First-principles data

When a neutral Mg-on-Ti antisite in MgTi3C in Pm-3m (40-atom cell) is calculated with DFT (LDA), the near-Fermi-level density of states (DOS, window half-width ≈ 0.4 eV) is 0.686 states/eV per atom.